Computed values

Within GGA-PBE, AlNO4 [I-4] (remark: doubtful: it includes the strain energy of another functional's geometry) is found to have a formation energy of -0.97 eV/atom.
Within GGA-PBEsol, rutile GeO2 [P42/mnm] (+1.2% (001) biaxial strain) is found to have a lattice constant a of 4.479 Å, a lattice constant c of 2.866 Å, a density of 6.042 g/cm³, a mean distance to the nearest neighbour of 1.883 Å, a shortest distance from O to its first shell of neighbours of 1.883 Å and a longest distance from O to its first shell of neighbours of 1.946 Å. When unstrained GeO2 (rutile, P42/mnm) is measured, a = 4.395, c = 2.859 Å and the density is 6.28 g/cm³ (298 K).
MgTe2Zn [P3m1] was studied in DFT-LDA, where its volume equals 30.1 Å³/atom.
Ni4GeSi3 [R3] (-1% biaxial strain in the (0001) plane) was studied in PET-OMat-S (machine-learned potential), where its energy relative to the unstrained cell equals 1.319 meV/atom and its mean in-plane stress, positive in tension equals -1.782 GPa.
Ge2LaRu2 [I4/mmm] was studied in TPSS, where its calculated band gap equals 0.00 eV.
isoferroplatinum (FePt3) was studied in GGA-PBE (remark: not the ground state), where its bulk modulus equals 231 GPa.
Within GGA-PBE, CoNi3Si4Ti4 [Pm] (+2% (001) biaxial strain) is found to have a longest distance from Si to its first shell of neighbours of 2.684 Å and a strain normal to the (001) plane of -1.447 %.
Within GGA-PBEsol, rock-salt CHf is found to have a density of states at the Fermi level of 0.149 states/eV per atom.